DFT results

With DFT-LDA, we obtain for a sheet of Bi4S3Te3 (+3% uniaxial strain in its plane, at right angles to a shortest lattice vector) an electron band mass of 0.11 m_0.
With DFT (PBEsol), we obtain for orthorhombic Ba₄Ti₂PtO₁₀ (space group Cmce) an electron band mass of 1.55 m_0.
Calculations on monoclinic HfSn₃O₈ (space group P2) (on the lattice of HfTi3O8) with SCAN yield an electron band mass of 0.33 m_0.
Calculations on hexagonal GaS (gallium(II) sulfide) (space group P6̄m2) (on the lattice of GaSe) with PBE+D3(BJ) yield an electron band mass of 0.18 m_0.
With DFT-LDA, we obtain for PbSiF6 (space group R-3) (+1% biaxial strain in the (10-10) plane, other dimensions held) an electron band mass of 0.85 m_0.
With DFT (PBEsol), we obtain for tetragonal Mg₅Cd₃S₈ (space group P4̄2m) an electron band mass of 0.22 m_0.
With RPBE, we obtain for KYHf2O6 (space group Amm2) an electron band mass of 1.24 m_0.
With DFT (PBE), we obtain for rhombohedral MgSiO₃ (magnesium metasilicate) (space group R32) (-1.2% uniaxial strain along [1-100]) an electron band mass of 0.38 m_0.
With GLLB-SC, we obtain for trigonal Zn₆S₅Se (space group P3m1) (+1.5% biaxial strain in the (0001) plane) an electron band mass of 0.19 m_0.
With PBE+D3, we obtain for monoclinic In₄Ga₄P₅As₃ (space group Cm) an electron band mass of 0.03 m_0.
With DFT (PBEsol), we obtain for rhombohedral HgMg₄S₃Se₂ (space group R3m) an electron band mass of 0.14 m_0.
Calculations on Pb2SnTiO6 (space group R3m) with DFT (PBE) yield an electron band mass of 0.96 m_0.
With DFT (PBE), we obtain for monoclinic LaAlTa₂S₈ (space group Cm) an electron band mass of 0.85 m_0.
Calculations on rhombohedral tungsten disulfide (-2.4% biaxial strain in the (0001) plane) with PBE+D3(BJ) yield an electron band mass of 0.45 m_0.
Calculations on half-Heusler ScPtSb with DFT (PBE) yield an electron band mass of 1.15 m_0.
With DFT (PBE), we obtain for orthorhombic Sc₂PbSe₄ (space group Pnma) an electron band mass of 0.60 m_0.
With r2SCAN+D3(BJ)-ATM, we obtain for Cd2Zn4S3Te3 (space group Cm) (+3% biaxial strain in the (001) plane, other dimensions held) an electron band mass of 0.13 m_0.
With DFT-LDA, we obtain for orthorhombic W₃MoS₆Se₂ (space group Imm2) (remark: doubtful) an electron band mass of 0.56 m_0.
Calculations on rhombohedral ZnHfO₃ (space group R3c) with DFT (PBE) yield an electron band mass of 0.40 m_0.
Calculations on monoclinic LaTaO4 (space group P21/c) with DFT-LDA (remark: doubtful) yield an electron band mass of 0.95 m_0.
With DFT (PBE), we obtain for monoclinic Mg₂CdZnTe₄ (space group Cm) an electron band mass of 0.13 m_0.
With DFT (PBE), we obtain for double perovskite strontium magnesium tungstate (space group I4/m) (remark: doubtful) an electron band mass of 1.25 m_0.
With DFT (PBE), we obtain for monoclinic MgCd₄S₃Se₂ (space group Cm) (on the lattice of MgPb4S3Se2) an electron band mass of 0.14 m_0.
Calculations on ZrSSe (space group P3m1) with PBE+D3(BJ) yield an electron band mass of 0.51 m_0.
Calculations on trigonal Mg₂Zn₂S₃Se (space group P3m1) with DFT-LDA yield an electron band mass of 0.18 m_0.
With DFT (PBE), we obtain for a 2D sheet of ScSbSe₂Te an electron band mass of 0.17 m_0.
Calculations on orthorhombic AlTaO₄ (aluminum tantalate) (space group Cmc2₁) (+4.5% shear strain between [001] and [010]) with r2SCAN meta-GGA (remark: doubtful) yield an electron band mass of 2.28 m_0.
Calculations on tetragonal PbHfO₂S (space group P4/mmm) with optB88-vdW yield an electron band mass of 0.19 m_0.
Calculations on tetragonal BiFeO₃ (bismuth ferrite) (space group P4mm) (-0.8% biaxial strain in the (001) plane) with LDA+U yield an electron band mass of 0.33 m_0.
Calculations on NaLiMn2O4 (space group P2/m) with DFT (PBE) yield an electron band mass of 1.86 m_0.
Calculations on orthorhombic Ba₂ZrGeO₆ (space group Amm2) with DFT-LDA yield an electron band mass of 0.35 m_0.
Calculations on trigonal TiSn₄S₉Se (space group P3m1) with r2SCAN meta-GGA yield an electron band mass of 0.83 m_0.